Task: estimate the DFT-r2SCAN result for tantalum nickel germanide (Ta2NiGe) in P21/m.
Answer: permittivity at 633 nm (ε1) 3.6 and permittivity at 633 nm (ε2) 18

Q: What does DFT-r2SCAN give for the Ag-Zn compound Ag2Zn7 in Cmcm?
A: The permittivity at 633 nm (ε1) is -10 and the permittivity at 633 nm (ε2) is 34.

Task: estimate the DFT-r2SCAN result for Y8P3NS3 in R-3m.
Answer: permittivity at 633 nm (ε1) 0.04 and permittivity at 633 nm (ε2) 3.6

Q: What does r²SCAN+U give for lanthanum copper oxide (LaCu3O4) in Pm-3n?
A: The permittivity at 633 nm (ε1) is 4.4 and the permittivity at 633 nm (ε2) is 0.23.